Calculations on ordered MgS0.75Te0.25 (space group Pm) with PBE+D3 yield a formation energy of -1.34 eV/atom.

With MACE-MPA-0 (machine-learned potential), we obtain for ordered KTa0.5Nb0.5O3 (space group R3m) a formation energy of -2.71 eV/atom.

With PET-OMat-S+D3(BJ) (machine-learned potential), we obtain for Mg4Zn4Te7Se (space group Pm) a formation energy of -0.60 eV/atom.

Calculations on ordered Hg0.4Zn0.6S0.8Se0.2 (space group R3m) with DFT-PBEsol yield a formation energy of -0.52 eV/atom.

Calculations on Hf4TiCrC2N4 (space group Amm2) with PET-OMat-S (machine-learned potential) yield a formation energy of -1.31 eV/atom.

With DFT (LDA), we obtain for a sheet of Al3Se2S a formation energy of -0.78 eV/atom.

With DFT-PBE, we obtain for ordered HgIn0.5Ga1.5Se4 (space group C2) (remark: doubtful: it includes the strain energy of another functional's geometry) a formation energy of -0.55 eV/atom.

With vdW-DF-C09, we obtain for PdIrGe (space group Pm) a formation energy of -0.20 eV/atom.

Calculations on NaKHCl (space group I-4m2) with DFT-PBEsol yield a formation energy of -1.00 eV/atom.

Calculations on rock-salt lead telluride with DFT-PBEsol yield a formation energy of -0.37 eV/atom. In the lab, PbTe (Fm-3m) shows a formation enthalpy of -70.2 kJ/mol (NaCl type (B1), 298 K).

Calculations on K2AgAs (space group Cmcm) with DFT-r2SCAN (remark: doubtful: it includes the strain energy of another functional's geometry) yield a formation energy of -0.50 eV/atom.

Calculations on Fe2RuCo3Ni6 (space group Cm) with AM05 (remark: doubtful: it includes the strain energy of another functional's geometry) yield a formation energy of 0.05 eV/atom.

Calculations on HfZr2TiN4 (space group Pmm2) with PET-MAD-S 1.6 (machine-learned potential) yield a formation energy of -1.94 eV/atom.

Calculations on ordered Ba0.5Ca0.5Cu2O2 (space group I-4m2) with DFT-r2SCAN yield a formation energy of -1.51 eV/atom.

With DFT-PBEsol, we obtain for a freestanding sheet of AlGa5Se3S3 a formation energy of -0.56 eV/atom.

Calculations on Al4SiO8 (space group C2/m) with DFT (LDA) (remark: doubtful: it includes the strain energy of another functional's geometry) yield a formation energy of -3.33 eV/atom.